Within PBE, Ta3Hf4VSi8 in Pmm2 is found to have a volume of 17 Å³/atom.
Within MACE-MPA-0 (machine-learned potential), B2 nickel monoaluminide (under biaxial strain of +1.5% in the (001) plane, other dimensions fixed) is found to have a strain-induced change in total energy of 5.823 meV per atom and a mean in-plane stress σ∥ (positive = tensile) of 4.975 GPa.
Si₂GeSn in P3m1 was studied in SevenNet-0 (machine-learned potential), where its lowest ω_opt(Γ) (< 0 if imaginary) equals 72.33 cm⁻¹.
AlBN₂ in P3m1 (under biaxial strain of -3% in the (0001) plane, other dimensions fixed) was studied in PET-OMAD-S (machine-learned potential), where its lowest ω_opt(Γ) (< 0 if imaginary) equals 147.3 cm⁻¹.